- Y2WN4 (P21/c): r2SCAN net magnetization 0.00 μB/atom
- AgInS2 (AIS) (P6_3mc): r2SCAN ΔH_f -0.55 eV/atom
- Mn2CN (P-6m2), double counting: fixed, bands: pbesol, kelvin: 600: PBEsol+DMFT at 600 K with a fixed double counting, paramagnetic DMFT spectral gap in the paramagnetic state 0.0 eV, mass renormalisation factor within DMFT 1.76, coefficient of the T-linear electronic heat capacity per formula unit in DMFT 12.4 mJ/(mol K²), largest long-time local moment (z component, paramagnetic DMFT) 0.61 Bohr magnetons, max. local √⟨m_z²⟩ (DMFT) 2.10 Bohr magnetons
- Bi2Po2Te (R-3m): r2SCAN+rVV10 bulk modulus B 33 GPa